With PBEsol0, we obtain for ScAl3O6 (scandium aluminum oxide) (R3, No. 146) a calculated minimum direct band gap of 7.891 eV.
Calculations on MgAg2SiS4 (I-4, No. 82) with HSE06@PBE yield a calculated minimum direct band gap of 3.133 eV.
With r²SCAN, we obtain for InGaAsSb (P3m1, No. 156) (remark: doubtful: the gap is so narrow that the bands may be crossed or inverted) a calculated minimum direct band gap of 0.101 eV.
With HSE06@PBE, we obtain for LuTaO4 (lutetium tantalum oxide) (P-4m2, No. 115) (P = 5 GPa) a calculated minimum direct band gap of 5.047 eV.